First-principles data

HSE06 predicts that a chemically disordered alloy of Cu1.875Ag1.125PS4 (Pmn2_1) has a gaps to the conduction edge at other points (near k = (0, 0, 0.4)) of 2.51 eV.

r2SCAN predicts that α-Sr2VO4 (I4/mmm) has a site moments (V) of 0.79 μB.